First-principles data

According to MACE-MPA-0+D3(BJ) (machine-learned potential), Nb2Mo2O11 [R-3m] has a mean atomic volume of 17 Å³/atom.

According to r²SCAN, Hg2ZnSeTe2 [Cm] has a mean atomic volume of 31 Å³/atom.

According to GGA-PBEsol, ordered Na0.5Li0.5Ag2Cl3 [Cmmm] has a mean atomic volume of 20 Å³/atom.

At the BEEF-vdW level, the Ir-Rh-Zn-In compound IrRhZnIn [P-43m] shows a mean atomic volume of 16 Å³/atom.

At the PET-OMat-S (machine-learned potential) level, ordered Ta0.25Nb0.75PtSi [Pm] shows a mean atomic volume of 15 Å³/atom.

According to r²SCAN+SOC, ZrTi3Nb2Sb2 [I4mm] has a mean atomic volume of 19 Å³/atom.

According to GGA-PBEsol, BeCu3Se2Te2 [C2] has a mean atomic volume of 21 Å³/atom.

According to SevenNet-0 (machine-learned potential), lanthanum aluminum oxide (La4Al2O) [I4/mmm] has a mean atomic volume of 29 Å³/atom.